Simulation summary

compound & space group & method & longitudinal sound speed in the polycrystalline material [km s⁻¹] & transverse wave speed c$_T$ in a polycrystalline solid [km s⁻¹] & Debye temperature Θ$_D$ from the average sound velocity [K] \\
\hline
cubic InAuSn & F-43m & PET-OMat-S (machine-learned potential) & 2.751 & 1.264 & 143.9 \\
orthorhombic ordered Ta$_{0.75}$Nb$_{0.25}$Ru & Imm2 & PBEsol & 5.023 & 2.125 & 287.0 \\
rhombohedral Ba$_3$Mg$_3$Sb$_2$AsH$_3$ & R3 & PBEsol & 3.894 & 2.350 & 270.2 \\
monoclinic Hf$_5$InN$_4$ & Pm & rVV10 & 4.849 & 2.781 & 376.0 \\